DFT results

PET-OMat-S (machine-learned potential) gives Sr4Mg4Ga3Sn (space group Pm) a formation energy per atom of -0.37 eV/atom.
vdW-DF3-opt2 predicts that Mo₅W₄Zr (space group No. 123) (remark: doubtful: it includes the strain energy of another functional's geometry) has a formation energy per atom of -0.03 eV/atom.
r2SCAN predicts that CoZrScSi₂ (space group No. 12) has a formation energy per atom of -0.88 eV/atom.
r2SCAN predicts that Pd₃PtP (space group No. 12) has a formation energy per atom of -0.41 eV/atom.
SevenNet-0 (machine-learned potential) predicts that Cu₅Sb (space group No. 12) has a formation energy per atom of 0.05 eV/atom.
TPSS gives Al₃Ga₂As₂Sb₃ (space group No. 160) (remark: doubtful: it includes the strain energy of another functional's geometry) a formation energy per atom of -0.20 eV/atom.
BEEF-vdW gives AlIrSc₂ (space group No. 123) a formation energy per atom of -0.76 eV/atom.
r2SCAN gives Ru2SbAsS2 (space group P21) a formation energy per atom of -0.55 eV/atom.
BEEF-vdW predicts that Si₄SOSe₆ (space group No. 8) (remark: doubtful: it includes the strain energy of another functional's geometry) has a formation energy per atom of -0.69 eV/atom.
HSE06 gives Pt3AuZn4 (space group P4/mmm) (remark: doubtful: it includes the strain energy of another functional's geometry) a formation energy per atom of -0.60 eV/atom.
MACE-MPA-0 (machine-learned potential) predicts that Cu₆SrBaO₈ (space group No. 71) has a formation energy per atom of -1.24 eV/atom.
SOGGA gives NaLiCuAs (space group Ama2) a formation energy per atom of -0.33 eV/atom.
N12 gives LaZrTe3 (space group C2/m) (remark: doubtful: it includes the strain energy of another functional's geometry) a formation energy per atom of -1.14 eV/atom.
PET-OMat-S (machine-learned potential) predicts that Ta5Ru6Cu (space group Immm) has a formation energy per atom of -0.31 eV/atom.
HSE06 gives Sn₃Co₂ (space group No. 194) (remark: doubtful: it includes the strain energy of another functional's geometry) a formation energy per atom of 0.22 eV/atom.
N12 predicts that WMo₅Ge₆Si₆ (space group No. 38) (remark: doubtful: it includes the strain energy of another functional's geometry) has a formation energy per atom of -0.53 eV/atom.